Simulation summary

Q: What does transition-state theory on RPBE//r²SCAN+rVV10 give for the reaction O-HfCl3* + iPrOH → O-HfCl2(OiPr)* + HCl (co-reactant's ligand exchange; following O-H* + HfCl4 → O-HfCl3* + HCl; the grafted Hf is bonded to one O and one OH of the surface) on hydroxylated α-cristobalite SiO<sub>2</sub>(101) with 4.9 single silanols per nm² (A = 1.63 nm² per surface cell) (remark: r2SCAN+rVV10 missed its lab check on barriers; the products lie above the transition state)?
A: The common logarithm of the barrier-crossing frequency per free site, in s⁻¹, from the gas at 1 Torr and 200 °C is -4.6, the common logarithm of the barrier-crossing frequency per free site, in s⁻¹, from the gas at 1 Torr and 300 °C is -3.7, the common logarithm of the barrier-crossing frequency per free site, in s⁻¹, from the gas at 1 Torr and 400 °C is -3.1, the log10 of the rate constant in s⁻¹ from the adsorbed state at 100 °C is 4.2, the log10 of the rate constant in s⁻¹ from the adsorbed state at 200 °C is 6.1 and the log10 of the rate constant in s⁻¹ from the adsorbed state at 300 °C is 7.3.

Task: estimate the transition-state theory on r²SCAN+rVV10 result for the etch step (*Si)2(*SiH)Si(CH3) + HF(g) → (*Si)2SiF(CH3) + *SiH2 (HF breaking the Si-Si dimer bond) on H-terminated Si(100)-(2×1) (one H per dimer atom) (simulation cell of 1.18 nm²) (remark: this method missed its lab check on barriers).
Answer: log10 of the elementary-step rate per free surface site in s⁻¹ from the gas at p = 1 Torr and T = 25 °C -18.5, log10 of the elementary-step rate per free surface site in s⁻¹ from the gas at p = 1 Torr and T = 250 °C -9.3, log10 of the elementary-step rate per free surface site in s⁻¹ from the gas at p = 1 Torr and T = 600 °C -4.2, log10 of the rate constant in s⁻¹ for reaction from the adsorbed state at 25 °C -12.3 and log10 of the rate constant in s⁻¹ for reaction from the adsorbed state at 250 °C -2.0